Calculated properties

Ga5InN6(1 0 0) surface in C2, 14.6 Å thick layer by PBEsol+D3(BJ) (remark: doubtful: it includes the strain energy of another functional's geometry) → surface energy 2.38 J/m²
AgScF4(0 1 0) surface in P2_1/c, 10.3 Å thick layer by HISS (remark: doubtful: it includes the strain energy of another functional's geometry) → surface energy 0.53 J/m²
double perovskite WCaBa2O6(1 1 0) surface in Fm-3m, 5.9 Å thick layer by r²SCAN+rVV10 → surface energy 1.20 J/m²
Ag3Al in R-3m, (11-20) surface, 4.3 Å film by SG4 (remark: doubtful: it includes the strain energy of another functional's geometry) → surface energy 1.26 J/m²